- CNC(CH2)NC on N-precovered Ru(0001) (3.9 N/nm²), in-plane cell area 1.02 nm²: optB88-vdW//rev-vdW-DF2 (remark: the same calculation in rev-vdW-DF2 missed its lab check on clean surfaces; the layer rearranges into a higher form than its reference, and a lower one may exist; the search may have missed a lower arrangement of the layer) reaction energy to form it from the gases CH4, NH3 and H2 6.52 eV, shift in adsorption energy vs. the clean surface (positive if weaker) 1.14 eV
- NMe2Pr adsorbed on α-cristobalite SiO2(101) with 4.9 single silanols per nm², coverage 0.61 × 10¹⁴ cm⁻², molecular state: rev-vdW-DF2//r2SCAN+rVV10 (remark: the same calculation in r2SCAN+rVV10 missed its lab check) ΔE_ads (negative means binding) -0.91 eV
- low-density amorphous InGaZnO4 (5.53 g/cm³), O atom (bonded to 1 Ga and 2 Zn at 1.82 to 1.90 Å), sample 6, generated by quenching, no defect introduced: LAK on r2SCAN geometries (remark: such values missed their lab check; a learned potential made the glass) nuclear quadrupole coupling constant C_Q of ¹⁷O 3.72 MHz
- otherwise H-saturated Si(001)(2×1), reaction SiH2Cl* → SiH* + HCl(g) (elimination from an adsorbed fragment; the group's Cl leaves with one of its own H atoms) at the two atoms of one dimer (Si-SiH2Cl and Si-H), A = 2.36 nm² per surface cell: RPBE//r2SCAN+rVV10 (remark: not checked against measurements) barrier height with respect to the start of the path 2.75 eV, reverse activation energy from the adsorbed products 0.11 eV
- amorphous In-Ga-Zn-O (In:Ga:Zn = 1:1:2), In atom (bonded to 5 O; 3.50 Å from the defect) at interstitial H (charge -1; as a hydroxyl; nearest metals Zn at 2.4 Å, Zn at 2.5 Å, In at 2.7 Å, Zn at 2.8 Å and Zn at 3.3 Å): LAK on r2SCAN geometries (remark: such values missed their lab check, which had only other elements; a learned potential made the glass; metals trap two of the electrons, and in HSE06 such forms are almost never as stable as charge +1; includes a lasting rearrangement of the glass) indium-115 quadrupolar coupling C_Q 264 MHz
- Mo(110) surface reaction step Al(CH3)3(s) + MoOCl3(s) → Al(CH3)3Cl(s) + MoOCl2(s), with (s) denoting an adsorbed surface species: RPBE//rev-vdW-DF2 (remark: only an estimate, as no saddle converged) E_a relative to separately adsorbed reactants 1.19 eV
- a-HfO2 with 6.7 F/nm², reaction Hf* + 4 F* + HBr(g) → Hf vacancy + HfF3Br(g) + HF(g) at a top Hf atom (originally bonded to 5 F and 1 O), surface area of 1.19 nm² per cell: ωB97M-V//r2SCAN+rVV10 (remark: r2SCAN+rVV10 missed its lab check on which materials etch; one patch of a glass that a learned potential made; the surface is metastable, as it has a lower form) overall reaction energy, normalized per atom removed 4.67 eV
- CH2NH* dissociation into CH2* and NH* on Ir(111): optB88-vdW//rev-vdW-DF2 (remark: not checked against measurements) surface reaction energy ΔE, each adsorbate in its own cell -0.04 eV